formula, symmetry, functional, result
VSnS3Se, "Ima2, No. 46", r2SCAN meta-GGA, average DOS within approximately ±0.4 eV of the Fermi level 0.458 states/eV per atom; spin polarization around the Fermi energy 67.03 %; maximum local spin moment 1.260 μB
Ge5Se3S3, "Cm, No. 8", mBEEF, average DOS within approximately ±0.4 eV of the Fermi level 0.363 states/eV per atom